At the transition-state theory on r2SCAN+rVV10 level, the reaction N-H* + MoF6 → N-MoF5* + HF at a full inhibitor layer of acetic acid (bound by AcOH + NH2* → C2H3O2* + NH3; 4.3 per nm²) on amorphous Si3N4 with 4.3 NH2 and 4.3 NH per nm² (1.16 nm² cell, gas at 10 Pa) (remark: not checked against measurements; its edge-sharing tetrahedra may be unusually reactive; one patch of a glass that a learned potential made; the slab has a lower form; with estimated vibrations) shows a log10 of the net rate per site in s⁻¹, ignoring competing reactions (250 °C) of -4.3, a log10 of the net rate per site in s⁻¹, ignoring competing reactions (400 °C) of -3.4 and a log10 of the net rate per site in s⁻¹, ignoring competing reactions (550 °C) of -2.8.
At the transition-state theory on r2SCAN+rVV10 level, the reaction Hf(NEtMe)4 → C12H31HfN4* + H* (by C-H scission; Hf(NEtMe)4 = tetrakis(ethylmethylamido)hafnium) at a full inhibitor layer of acetic acid (bound by AcOH → C2H3O2* + ½ H2; 7.6 per nm²), less one molecule per cell, on clean Ru(0001) surface (A = 1.57 nm², P = 10 Pa) (remark: not checked against measurements; assumes that the H is carried off; with estimated vibrations) shows a log10 of the net rate per site in s⁻¹, ignoring competing reactions (150 °C) of -9.1, a log10 of the net rate per site in s⁻¹, ignoring competing reactions (250 °C) of -8.7 and a log10 of the net rate per site in s⁻¹, ignoring competing reactions (350 °C) of -8.4.